## NiBN<sub>2</sub> [P-3m1], at 8 GPa
DFT (LDA) results
near-Fermi-level density of states (DOS, window half-width ≈ 0.2 eV): 0.288 states/eV per atom

## Al<sub>2</sub>InScN<sub>4</sub> [Pm]
mBJ results
calculated band-gap energy: 3.25 eV